Within AM05, rubidium monoxide (Rb2O) [Fm-3m] (at the lattice parameters of K2O) is found to have a G_Hill of 15.89 GPa, a VRH-averaged elastic modulus E of 43.13 GPa, a second-order elastic constant C11 of 95.48 GPa, a second-order elastic constant C12 of 27.80 GPa and a second-order elastic constant C44 of 9.05 GPa.
Within PBEsol, KLiInAs [R3m] is found to have a mean atomic volume of 27.3 Å3/atom.
CsNaZnS2 [C2/c] (under uniaxial strain of -1.5% in the [100] direction) was studied in HSE06, where its unit-cell edge length a equals 7.734 Å, its b-axis length equals 12.32 Å, its cell length c equals 6.415 Å, its density ρ equals 3.561 g/cc, its mean distance to the closest neighbouring atom equals 2.673 Å and its smallest first-neighbour distance of sulfur equals 2.367 Å.
Within LDA, V3Re4Si [Pmmm] is found to have a calculated bandgap energy of 0.00 eV.
Within LDA, ZrAuGa [P-6m2] is found to have an E_form of -0.71 eV/atom.
NaSrHfNbO6 [P42/mmc] was studied in MACE-MPA-0 (machine-learned potential), where its mean atomic volume equals 13.6 Å3/atom.
Ag5F4I [I4/m] (at the lattice parameters of Ag5F4Br) was studied in r²SCAN, where its median energy of optical transitions equals 5.416 eV.
Sn3Hg3Se5Te [P3m1] was studied in PBEsol, where its density ρ equals 8.152 g/cc, its mean distance to the closest neighbouring atom equals 2.905 Å, its unit-cell edge length a equals 4.173 Å, its cell length c equals 19.99 Å and its ⟨d_NN⟩ (Hg site, 6-fold coordination) equals 2.907 Å.